1. cubic Ba$_{2}$BiTaO$_{6}$ [#225]: BLYP (remark: doubtful: it includes the strain energy of another functional's geometry) enthalpy of formation -2.66 eV/atom
2. MgScGa$_{2}$ [#123]: AM05 enthalpy of formation -0.49 eV/atom